DFT results

## Cr2K2O8Sr [R-3m], neutral V_K defect, 26-atom supercell
r²SCAN results
average outward relaxation of the first-neighbor shell around the defect: 0.024 Å
largest displacement of a host atom: 0.099 Å

## CoFeNiPt [I-4m2], neutral V_Co defect, 32-atom supercell
PBEsol results
N(E) within ~0.4 eV of EF: 0.998 states/eV per atom
degree of spin polarisation around EF: -41.24 %
total spin moment ms of the cell: 42.55 μB
largest local spin magnetic moment μ_spin: 2.931 μB

## HfSTe, Br substituting for S in a sheet, 12.5% Br
r²SCAN results
vertical distance between the top and bottom atoms: 3.662 Å
mean dopant-site bond length (CN = 3): 2.824 Å
per-atom area change ΔA/A0: -0.060 %

## Hf4S7Se3Sn [P3m1], neutral V_Hf defect (site 3 of 4), relative to the pure elements, supercell of 45 atoms
MACE-MPA-0+D3(BJ) (machine-learned potential) results
E_f: 6.83 eV

## NTi4 [Cmmm], neutral V_Ti defect (14-fold site), 30-atom supercell, Ti-rich conditions
HSE06 results
remark: doubtful: it includes the strain energy of another functional's geometry
E_f: 3.62 eV

## Ga5NaS9 [P1], close dopant pair
LDA results
remark: doubtful: it includes the strain energy of another functional's geometry
pairwise interaction energy ΔE_int (positive = repulsive): 0.488 eV

## Cs2SeTe2 [Cmc21]
PBEsol results
ΔHf: -0.73 eV per atom

## As2MoSc6 [P-62m], Lu_Sc defect (12-fold site), 1 out of 18
PBEsol results
N(E) within ~0.4 eV of EF: 0.797 states/eV per atom

## As9Se2S4 [P-1]
r2SCAN+D3(BJ) results
remark: doubtful: the cells may differ in a second way, such as a distortion that only some of them made, so their differences needn't come from the stated change
N(E) within ~0.4 eV of EF: 0.406 states/eV per atom
energy relative to the composition-weighted average of As3Se2 and As3S2 in their R-3m forms: -4.930 meV/atom

## Ba2Cd2SeS3O16 [P1]
r²SCAN results
ΔHf: -1.88 eV per atom

## LaPdRhSi2(100) surface [I-4m2], 4.1 Å thick layer
r²SCAN results
surface energy per unit area: 1.46 J/m²

## Rb2KRhCl6 [P-3m1], (11-20) surface, 10.5 Å film
HSE06 results
CBM depth below vacuum: 3.56 eV